Within DFT-PBEsol, Ta3Ge4Si2(001) surface [C2] (slab thickness = 6.7 Å) is found to have a specific surface energy of 2.29 J/m^2. cubic gallium nitride(110) surface (slab thickness = 9.7 Å) was studied in DFT-PBE, where its specific surface energy equals 1.70 J/m^2. TiNiSi2(100) surface [Pmn21] (slab thickness = 3.8 Å) was studied in DFT-PBEsol (remark: doubtful: it includes the strain energy of another functional's geometry), where its specific surface energy equals 1.75 J/m^2. wurtzite indium phosphide(10-10) surface (slab thickness = 7.2 Å) was studied in DFT-PBEsol, where its specific surface energy equals 0.59 J/m^2. In experiments on InP (F-43m), the surface energy is 0.86 J/m² ((110) face, fracture surface energy). The (100) surface of CeRuPO [P4/nmm] (7.9 Å film) was studied in MACE-MPA-0 (machine-learned potential), where its specific surface energy equals 1.43 J/m^2. Within DFT-PBEsol, Au2AgSn(001) surface [Cmcm] (slab thickness = 9.9 Å) is found to have a specific surface energy of 0.66 J/m^2. The (110) surface of LuAu2In [Fm-3m] (4.9 Å film) was studied in DFT-r2SCAN (remark: doubtful: it includes the strain energy of another functional's geometry), where its specific surface energy equals 0.97 J/m^2. Within DFT-PBEsol, Zr2Ag(001) surface [I4/mmm] (slab thickness = 11.9 Å) is found to have a specific surface energy of 2.46 J/m^2.